Computed values

compound & system & functional & remark & initial-state Hf 4f core-level binding energy shift relative to the pristine crystal for an atom 3.7 Å from the defect center [eV] & initial-state ΔE$_B$(Hf 4f), defective minus perfect crystal, for a single atom 4.5 Å from the defect centre (lower signed value of 2 site types there) [eV] & initial-state ΔE$_B$(Hf 4f) w.r.t. perfect crystal (one atom at r = 4.5 Å from defect center, higher-valued of 2 site types at this r) [eV] \\
\hline
monoclinic hafnium oxide & Hf-site Nb neighboring Hf-site Sr, in the q = -1 charge state & r2SCAN & such values missed their lab check, which had only other elements & -0.44 & -0.22 & -0.07 \\